{"formula": "ordered Hf₀.₅Ti₀.₅S₀.₅Se₁.₅", "sg": "C2/m", "xc": "rVV10", "electronic DOS in a window of about ±0.4 eV centered on the Fermi energy [states/eV per atom]": 0.270}
{"formula": "Ag1 Pd4 Zn5", "sg": "P4/mmm", "xc": "DFT-LDA", "electronic DOS in a window of about ±0.4 eV centered on the Fermi energy [states/eV per atom]": 0.261}
{"formula": "Al6 Co2 Rh3 Ru1", "sg": "Pmm2", "xc": "BLYP", "electronic DOS in a window of about ±0.4 eV centered on the Fermi energy [states/eV per atom]": 0.294}
{"formula": "D03 Fe₃Si", "case": "Ir-for-Si substitution (Ir_Si), 1 out of 8", "xc": "r2SCAN-L", "electronic DOS in a window of about ±0.4 eV centered on the Fermi energy [states/eV per atom]": 0.802, "near-EF spin polarization [%]": -24.75, "net μ_spin per cell [μ_B]": 49.09, "max. atomic spin moment ms [μ_B]": 2.524}
{"formula": "LaPt4Ni", "sg": "P-31m", "xc": "hybrid DFT (HSE06)", "electronic DOS in a window of about ±0.4 eV centered on the Fermi energy [states/eV per atom]": 0.533}
{"formula": "Al1 Si1 Y1", "sg": "P31m", "case": "neutral Y monovacancy (V_Y), cell size N_atoms = 54", "xc": "DFT (r2SCAN)", "electronic DOS in a window of about ±0.4 eV centered on the Fermi energy [states/eV per atom]": 0.395}
{"formula": "Si5 Ta2 Zr4", "sg": "C2/m", "xc": "BEEF-vdW", "electronic DOS in a window of about ±0.4 eV centered on the Fermi energy [states/eV per atom]": 0.465}
{"formula": "Heusler MnCo₂Ge", "case": "Mo-for-Mn substitution (Mo_Mn), 1 out of 8", "xc": "DFT-LDA", "electronic DOS in a window of about ±0.4 eV centered on the Fermi energy [states/eV per atom]": 0.680, "near-EF spin polarization [%]": -0.40, "net μ_spin per cell [μ_B]": 38.34, "max. atomic spin moment ms [μ_B]": 2.953}
{"formula": "TaReSi", "sg": "P31m", "case": "neutral Re-on-Si antisite (6-fold site), 27-atom cell", "xc": "hybrid DFT (HSE06)", "electronic DOS in a window of about ±0.4 eV centered on the Fermi energy [states/eV per atom]": 0.413}
{"formula": "Au1 Pt4 Sn1", "sg": "P2₁/m", "xc": "r2SCAN+SOC", "electronic DOS in a window of about ±0.4 eV centered on the Fermi energy [states/eV per atom]": 0.510}
{"formula": "Cr3 Ni5", "sg": "Cmmm", "case": "neutral Cr monovacancy (V_Cr) (next to 2 Cr and 10 Ni), cell size N_atoms = 32", "xc": "DFT (r2SCAN)", "electronic DOS in a window of about ±0.4 eV centered on the Fermi energy [states/eV per atom]": 1.054, "near-EF spin polarization [%]": 41.62, "net μ_spin per cell [μ_B]": 35.46, "max. atomic spin moment ms [μ_B]": 2.708}
{"formula": "Co4InSe8", "sg": "F-43m", "xc": "DFT-LDA", "electronic DOS in a window of about ±0.4 eV centered on the Fermi energy [states/eV per atom]": 0.685}
{"formula": "ordered SnSi₂.₅Ge₂.₅C", "sg": "P1", "case": "neutral Ge on the Sn site (Ge_Sn) (next to 4 Ge), cell size N_atoms = 28", "xc": "HISS", "electronic DOS in a window of about ±0.4 eV centered on the Fermi energy [states/eV per atom]": 0.066}
{"formula": "SrMg6Zn4", "sg": "P-6m2", "case": "neutral Mg interstitial, 33-atom cell", "xc": "TM", "electronic DOS in a window of about ±0.4 eV centered on the Fermi energy [states/eV per atom]": 0.368}
{"formula": "Y3Ni2AuIn3", "sg": "P31m", "case": "La substituting for Y, 1 in 9", "xc": "optB88-vdW", "electronic DOS in a window of about ±0.4 eV centered on the Fermi energy [states/eV per atom]": 0.631}
{"formula": "Pd2 Te3", "sg": "R3̄m", "xc": "r2SCAN+D3(BJ)", "electronic DOS in a window of about ±0.4 eV centered on the Fermi energy [states/eV per atom]": 0.514}
{"formula": "IrAl3 intermetallic", "sg": "P6_3/mmc", "case": "substitutional Bi on the Ir site, doped with 5.56% bismuth", "xc": "DFT (PBEsol)", "electronic DOS in a window of about ±0.4 eV centered on the Fermi energy [states/eV per atom]": 0.247}
{"formula": "Pt2Se3Te", "sg": "P3m1", "xc": "DFT-LDA", "electronic DOS in a window of about ±0.4 eV centered on the Fermi energy [states/eV per atom]": 0.319}
{"formula": "Bi1 Hf2 Sb1 Ti2", "sg": "I4mm", "case": "In-for-Sb substitution (In_Sb), 1 out of 5", "xc": "DFT (PBEsol)", "electronic DOS in a window of about ±0.4 eV centered on the Fermi energy [states/eV per atom]": 0.699}
{"formula": "Ge2 La5 Sn1", "sg": "Fmmm", "case": "neutral Ge monovacancy (V_Ge), cell size N_atoms = 32", "xc": "DFT (r2SCAN)", "electronic DOS in a window of about ±0.4 eV centered on the Fermi energy [states/eV per atom]": 1.125}
{"formula": "Bi1 C2 Ge1 Hf4", "sg": "P6̄m2", "case": "Sb-for-Ge substitution (Sb_Ge), 1 out of 4", "xc": "DFT (r2SCAN)", "electronic DOS in a window of about ±0.4 eV centered on the Fermi energy [states/eV per atom]": 0.406}
{"formula": "Ge1 V6 W1", "sg": "Pm3̄", "xc": "DFT (PBEsol)", "electronic DOS in a window of about ±0.4 eV centered on the Fermi energy [states/eV per atom]": 0.925}
{"formula": "ordered W₀.₂Mo₀.₈Ge₂", "sg": "Fmmm", "xc": "DFT (r2SCAN)", "electronic DOS in a window of about ±0.4 eV centered on the Fermi energy [states/eV per atom]": 0.204}
{"formula": "ordered Ti₅Ge₁.₅Si₁.₅", "sg": "P6̄2m", "case": "Ni-for-Si substitution (Ni_Si), 1 out of 6", "xc": "hybrid DFT (HSE06)", "electronic DOS in a window of about ±0.4 eV centered on the Fermi energy [states/eV per atom]": 0.459}
{"formula": "Mo1 Si8 Ta1 W2", "sg": "C2/m", "case": "neutral interstitial C atom (Cᵢ), cell size N_atoms = 36", "xc": "r2SCAN+SOC", "electronic DOS in a window of about ±0.4 eV centered on the Fermi energy [states/eV per atom]": 0.205}
{"formula": "Fe1 Ge1 Ni2 O6", "sg": "R3", "case": "neutral Ge interstitial (Geᵢ), cell size N_atoms = 40", "xc": "DFT (r2SCAN)", "remark": "doubtful", "electronic DOS in a window of about ±0.4 eV centered on the Fermi energy [states/eV per atom]": 0.066, "near-EF spin polarization [%]": -42.85, "net μ_spin per cell [μ_B]": 36, "max. atomic spin moment ms [μ_B]": 3.980}
{"formula": "Fe8 Hf3 Sn1", "sg": "Cm", "xc": "GAM", "electronic DOS in a window of about ±0.4 eV centered on the Fermi energy [states/eV per atom]": 0.610, "near-EF spin polarization [%]": -20.86, "max. atomic spin moment ms [μ_B]": 2.308}
{"formula": "Pd3 Pt12 V1", "sg": "P4/mmm", "case": "Fe-for-Pt substitution (Fe_Pt) (site 2 of 5), x_Fe = 8.33%", "xc": "DFT-LDA", "electronic DOS in a window of about ±0.4 eV centered on the Fermi energy [states/eV per atom]": 1.135, "near-EF spin polarization [%]": -8.53, "net μ_spin per cell [μ_B]": 4.676, "max. atomic spin moment ms [μ_B]": 3.153}
{"formula": "I12 Ru1 Y7", "sg": "R3̄", "xc": "DFT (PBEsol)", "electronic DOS in a window of about ±0.4 eV centered on the Fermi energy [states/eV per atom]": 0.535, "near-EF spin polarization [%]": -5.86, "max. atomic spin moment ms [μ_B]": 0.057}
{"formula": "Al1 Hf4 Ni1", "sg": "P4/mcc", "case": "neutral Ni monovacancy (V_Ni), cell size N_atoms = 24", "xc": "DFT (r2SCAN)", "electronic DOS in a window of about ±0.4 eV centered on the Fermi energy [states/eV per atom]": 1.102}
{"formula": "La5 Pb3 S1", "sg": "P6₃/mcm", "xc": "hybrid DFT (HSE06)", "electronic DOS in a window of about ±0.4 eV centered on the Fermi energy [states/eV per atom]": 0.495}
{"formula": "Hf1 N4 Sc3 Ti1", "sg": "C2/m", "xc": "r2SCAN+SOC", "electronic DOS in a window of about ±0.4 eV centered on the Fermi energy [states/eV per atom]": 0.355}